cadmium tin selenide (CdSn₅Se₆) in Cmm2
functional: DFT (PBEsol)
density of states within about 0.4 eV of the Fermi level: 0.176 states/eV per atom

YSc2P3 in P4/mmm
functional: DFT (LDA)
volume: 19 Å³ per atom

CrNbO4 in I-4m2, +0.5% biaxial strain in the (110) plane
functional: SevenNet-l3i5 (machine-learned potential)
volume: 13 Å³ per atom

CdSnSiGeO₇ in P1, (001) in-plane biaxial strain of +1%
functional: DFT (PBEsol)
calculated smallest direct gap: 1.966 eV

W2MnFe in P4/mmm
functional: PET-OMat-S (machine-learned potential)
elastic constant C44: 103.5 GPa
Poisson's ratio (Hill average): 0.388
longitudinal speed of sound in a polycrystal: 4.590 km/s
transverse speed of sound in a polycrystal: 1.964 km/s
elastic Debye temperature: 277.1 K

niobium molybdenum oxide (NbMoO₅) in Amm2
functional: DFT (PBEsol)
longest distance from Nb to its first shell of neighbours: 2.004 Å

cubic BaF₂ in Fm-3m
functional: PBEsol+SOC
calculated band gap: 6.5 eV
lab value: band gap = 10.5 eV

Cu3TeS3Cl in R3m, -2.4% biaxial strain in the (10-10) plane
functional: LAK
mean electron mass: 0.83 electron masses

FePd₂PtNi₄ intermetallic in P4mm
functional: EAM (force field)
volume: 12 Å³ per atom

Pt₅Ge₂Si₃ in C2/m
functional: DFT (LDA)
density of states within about 0.2 eV of the Fermi level: 0.356 states/eV per atom

CSi₇ in Amm2, uniaxially strained by +0.5% along [010]
functional: GFN1-xTB (tight binding)
volume: 19 Å³ per atom

hafnium zirconium titanium oxide (Hf₂ZrTiO₈) in P2, uniaxially strained by +1.6% along [001], zero transverse strain
functional: DFT (r2SCAN)
calculated band gap: 3.5 eV

AlBNP in Pmm2
functional: DFT (r2SCAN)
density of states within about 0.2 eV of the Fermi level: 0.149 states/eV per atom

GaHO₂, two-dimensional structure
functional: PET-OMAD-S (machine-learned potential)
lowest optical phonon at the zone centre (negative if imaginary): 87.66 cm⁻¹

SrCaHg₄Bi₄ intermetallic in P2/m, at the lattice parameters of SrCaCd₄Bi₄
functional: DFT (PBEsol)
remark: doubtful
density of states within about 0.2 eV of the Fermi level: 0.151 states/eV per atom

Ti4SeS7, sheet, +0.75% uniaxial strain along a shortest lattice vector
functional: DFT (LDA)
work function: 5.8 eV

tungsten molybdenum sulfide (W₃MoS₈) in Pm
functional: vdW-DF-cx
volume: 18 Å³ per atom

MgGe₂O₅ in P-1
functional: SevenNet-0 (machine-learned potential)
volume: 11 Å³ per atom

zirconium niobium oxide (ZrNb₃O₈) in Cmmm
functional: DFT (LDA)
calculated band gap: 0.0 eV

cadmium copper tungsten oxide (CdCuW₂O₈) in P2
functional: DFT (PBE)
calculated band gap: 1.2 eV

Hf₄Se₇Te in Pm, (001) in-plane biaxial strain of +2%
functional: PBE+D3(BJ)
energy relative to the unstrained cell: 7.142 meV/atom
mean in-plane stress, positive in tension: 2.201 GPa

Sr₂VAs₂O₉ in Cc
functional: DFT (r2SCAN)
largest spin moment on one atom: 1.050 μB

Fe₂OSeI₂ in P4mm
functional: DFT (r2SCAN)
density of states within about 0.2 eV of the Fermi level: 0.603 states/eV per atom
spin polarisation near the Fermi level: 47.95 %
largest spin moment on one atom: 2.899 μB

indium gallium aluminum arsenide (InGa₂AlAs₄) in P-4m2
functional: DFT (r2SCAN)
mean electron mass: 0.06 electron masses